DFT results

At the HSE06 level, the Al$_{\mathrm{Si}}$–N$_{\mathrm{Si}}$ complex in c-Si (charge -1, spin 1/2, about Cs symmetry, nucleus: Si with 4 Si at 2.36 Å, 5.87 Å from the atom with the most spin) (remark: the isotropic part lacks core polarization) shows an isotropic ²⁹Si hyperfine coupling a of -17.9 MHz and an axial ²⁹Si hyperfine coupling b (A∥ = a + 2b) of -1.84 MHz.

At the HISS level, H interstitial in amorphous In-Zn-O (In:Zn = 5:1) (simulation cell of 174 atoms, sample ID 3) (remark: a learned potential made the glass; the activation energy is too high, to judge by measurements; corrected for the glass's own relaxation) shows a long-range migration barrier from the deepest site (charge +1) of 1.25 eV.

According to PBEsol (partly with r2SCAN force constants) + T-matrix and Boltzmann transport, O$_{\mathrm{P}}$ in cubic GaP (defect charge -1, carrier-phonon scattering not included) (remark: the same calculation in r2SCAN missed its lab check on dopants that give free carriers; the defect's scattering is probably a little low; from a small supercell, whose images affect the defect strongly) has a threshold defect concentration (lowering the lattice thermal conductivity at 300 K by 10%) of 3.3e+18 cm⁻³ and a threshold defect concentration (lowering the lattice thermal conductivity at 300 K by 50%) of 5.8e+19 cm⁻³.

According to r2SCAN ΔSCF on r2SCAN+rVV10 geometries, a C atom (bonded to 3 H and Si; C-Si 1.89 Å) of intact adsorbed SiMe3(NHSiMe3) on bare Rh(111) slab (adsorbate coverage of 1.01 per nm²) (remark: not checked against measurements; at best metastable, as a reacted form is lower) has a core-level C 1s binding-energy shift (relative to C bonded to 3 H and Si in gaseous SiMe3(NHSiMe3), after adding the adsorbate-free surface's work function) of -1.06 eV, an initial-state part of the C 1s shift (relative to C bonded to 3 H and Si in gaseous SiMe3(NHSiMe3), after adding the adsorbate-free surface's work function) of 1.59 eV and a final-state (screening) part of the C 1s shift (relative to C bonded to 3 H and Si in gaseous SiMe3(NHSiMe3), after adding the adsorbate-free surface's work function) of -2.65 eV.

At the rev-vdW-DF2 level, breakdown of CH$_3$C(CH$_3$)NC(CH$_3$)(O)O already adsorbed on copper (111) into CH$_3$C(CH$_3$)N* and CH$_3$C(O)O* shows a N-C distance in the transition state (breaking bond) of 1.94 Å, a magnitude of the transition state's imaginary frequency (rigid slab) of 272 cm-1, a net Bader charge on the adsorbate in the transition state of -1.09 e and a zero-point correction to the forward barrier of -0.04 eV.

At the r2SCAN+rVV10 level, a freestanding ZrO$_2$ membrane with (110) faces and 2 cation layers, derived from the centrosymmetric Pbcn polymorph (indices based on a 5.0 × 5.6 × 5.2 Å unit cell, bare surfaces, symmetry preserved) (remark: the same calculation in HSE06 missed its lab check; the Pbcn crystal isn't quite a minimum; keeps its phase only while its symmetry is held; the k-mesh can miss a band edge) shows an ionisation energy (from the bulk band edge, mean of both faces) of 6.68 eV.

At the r2SCAN+rVV10//rev-vdW-DF2 level, *Al(Me-amd)Cl → *AlCl + *Me-amd on IrAl(110) (Al/Ir termination) (Me-amd: N,N'-dimethylacetamidinate) (remark: the same calculation in rev-vdW-DF2 missed its lab check) shows an activation barrier from the adsorbed reactant of 0.33 eV.

According to r²SCAN, V_O near the a-HfO$_2$/a-In$_3$GaZn$_2$O$_8$ interface (mixed In/Zn coordination (3 In, 1 Zn), 2.8 Å inside a-In$_3$GaZn$_2$O$_8$ from interface 2) (remark: one site in one model; one charge is only metastable; the glass itself may hold the carrier; a lower structure may be missing; the same calculation in HSE06 missed its lab check) has a transition level above valence band of amorphous In3GaZn2O8 (+2/+1) of 1.37 eV and a transition level above valence band of amorphous In3GaZn2O8 (+2/0) of 1.35 eV.

According to optB88-vdW//rev-vdW-DF2, breakdown of CH$_3$C(C)CHC(C)CH$_2$ already adsorbed on ruthenium (10$\bar{1}$5) into CH$_3$C(C)CH* and CH$_2$CC* (remark: the same calculation in rev-vdW-DF2 missed its lab check) has an activation barrier from the adsorbed reactant of 1.14 eV.

According to r2SCAN on HSE06 geometries, Fe$_{\mathrm{Si}}$ in beta-Si$_3$N$_4$ (charge -2, spin 2, about Cs symmetry, nucleus: Si with 4 N at 1.65 to 1.76 Å, 3.02 Å from the atom with the most spin, mean of 2 alike) (remark: the isotropic part lacks core polarization) has an isotropic ²⁹Si hyperfine coupling a of -0.96 MHz and an axial ²⁹Si hyperfine coupling b (A∥ = a + 2b) of -0.59 MHz.

According to LAK on r2SCAN geometries, an In atom (neighbours O at 2.09, 2.11 and 2.12 Å; nearest metal Zn at 3.13 Å; 2.4 Å from the defect) with the most spin in its sphere at an O vacancy (charge +1; the missing O was bonded to 1 In and 3 Zn; nearest metals Zn at 1.9 Å, Zn at 2.4 Å, In at 2.4 Å, Zn at 2.5 Å and In at 3.3 Å) in a-In-Zn-O (cation ratio In:Zn = 2:1) (remark: not checked against measurements; a learned potential made the glass; the isotropic part lacks core polarization; this form is never the stable one in HSE06) has an isotropic ¹¹⁵In hyperfine coupling of 4113 MHz, a principal ¹¹⁵In hyperfine value (smallest in size) of 4011 MHz, a principal ¹¹⁵In hyperfine value (middle in size) of 4015 MHz and a principal ¹¹⁵In hyperfine value (largest in size) of 4313 MHz.

At the r2SCAN+rVV10 on r2SCAN geometries level, an extra La atom in amorphous Si3N4 (Fermi level at mid-gap) (remark: not checked against measurements; a learned potential made the glass; the guest binds to a flaw of the glass in some cells) shows a most stable charge state of 1 e.

At the rev-vdW-DF2 level, the band of the Si-H stretch of SiH bonded to Ge and two Si (one mode per cell) at the reacting site after the step SiH2Cl2(g) → SiHCl2* + H* (at the two atoms of one dimer (bare Si and bare Si)) on clean Si0.75Ge0.25(001)-2×1 (2.4 nm² surface cell) (remark: the product may have lower forms) shows a mean length of the stretching bonds of 1.506 Å.

At the ωB97M-V//ωB97X-D3(BJ) level, gaseous HfF4(py) (name: tetrafluoro(pyridine)hafnium) shows a C 2p share of the extra electron's orbital in the relaxed anion of 73 %, a N 2p share of the extra electron's orbital in the relaxed anion of 20 % and a root-mean-square radius of the extra electron's orbital in the relaxed anion of 2.0 Å.

According to r2SCAN + T-matrix and Boltzmann transport, P on Ga's site in alpha-Ga2O3 (R-3c) (neutral, 1e20 defects/cm³) (remark: this method missed its lab check) has a mean phonon-defect scattering rate (1.5 THz) of 1.4 ns⁻¹, a mean phonon-defect scattering rate (2 THz) of 4.8 ns⁻¹, a mean phonon-defect scattering rate (3 THz) of 50 ns⁻¹, a mean phonon-defect scattering rate (4 THz) of 100 ns⁻¹, a mean phonon-defect scattering rate (6 THz) of 100 ns⁻¹ and a mean phonon-defect scattering rate (8 THz) of 130 ns⁻¹.

At the rev-vdW-DF2 with HSE06 band edges level, Zn$_{\mathrm{In}}$ in zinc-blende InAs (atoms exchanged with reservoirs of the pure elements) (remark: not checked against measurements) shows a formation energy with Fermi level in mid gap of 0.39 eV and a most stable charge with Fermi level in mid gap of -1 e.

According to r2SCAN+rVV10, layered hexagonal GaN alloyed with Lu (8.33% of the cation sublattice), flat layers imposed (on a wurtzite-phase (0001) template at +2% epitaxial strain, single quasirandom Ga$_{44}$Lu$_4$N$_{48}$ supercell) (remark: not checked against measurements) has an energy relative to the wurtzite film of 418.2 meV per formula unit.

At the ωB97X-D3(BJ) level, gaseous FeOCl2 (name: dichlorooxoiron) shows a Hirshfeld charge on the Fe atom of 0.54 e, a Hirshfeld charge on the O atom of -0.21 e, a Hirshfeld charge on each Cl atom of -0.16 e, a Hirshfeld spin population on the Fe atom of 3.19, a Hirshfeld spin population on the O atom of 0.50 and a Hirshfeld spin population on each Cl atom of 0.15.

At the HSE06 on r2SCAN geometries level, an O atom (bonded to 2 Ga and 1 Zn; 3.17 Å from the defect) at an O vacancy (charge +2; the missing O was bonded to 3 Ga; nearest metals Ga at 2.5 Å, Ga at 2.7 Å, Ga at 3.3 Å, Zn at 3.3 Å and Zn at 3.4 Å) in amorphous multicomponent oxide with In, Ga and Zn cations in a mole ratio of 1:2:1 (remark: such values missed their lab check; a learned potential made the glass; includes a lasting rearrangement of the glass) shows a quadrupole coupling C_Q of ¹⁷O of 4.38 MHz.

At the r2SCAN+rVV10 level, NH3 adsorbed on bare θ-TaN(0001), ending in Ta (coverage 1.12 per nm², intact) (remark: the surface is metastable, as it has a lower form) shows a shortest bond from adsorbate N to surface Ta of 2.28 Å and a largest change in N-H bond length on adsorption of 0.004 Å.

According to r2SCAN with semicore states, an O atom (bonded to 2 In and 2 Ga at 1.87 to 2.56 Å) in amorphous multicomponent oxide with In, Ga and Zn cations in a mole ratio of 3:1:1 (undefected host, quenched structure no. 2) (remark: such values missed their lab check; a learned potential made the glass) has a quadrupole coupling C_Q of ¹⁷O of 4.43 MHz.

At the PBEsol on r2SCAN+rVV10 geometries level, Ge dopant on the Al sublattice at the (21$\bar{3}$0)-plane 180° domain wall in wurtzite AlN (kinked IDB*, kink spacing 2½ cells, migrating by kink motion, charge state +1, one defect per 82 Å² of wall) (remark: not checked against measurements; uncorrected for its images' field, which can attract the wall) shows a binding energy to the wall (positive if they attract) of 0.009 eV and a size of its energy difference between the two domains of 0.000 eV.

According to HSE06 on r2SCAN geometries, an In atom (bonded to 5 O; to 4 O without the defect; 3.94 Å from the defect) at an O vacancy holding one H (charge -1; as H on metal; the missing O was bonded to 1 In and 2 Zn; nearest metals In at 1.7 Å, Zn at 1.8 Å, Zn at 1.9 Å, Zn at 2.5 Å and Zn at 3.2 Å) in amorphous InGaZnO4 of low density (5.24 g/cm³) (remark: such values missed their lab check, which had only other elements; a learned potential made the glass; metals trap two of the electrons, and in HSE06 such forms are almost never as stable as charge +1; the sign means little, as η is near 1) has a quadrupole coupling C_Q of ¹¹⁵In of -201 MHz.

According to ωB97M-V//ωB97X-D3(BJ), the gas-phase dissociative electron attachment e⁻ + TiMe2 → TiMe + CH3⁻ (remark: not checked against measurements) has a thermochemical threshold energy at 0 K of 2.66 eV.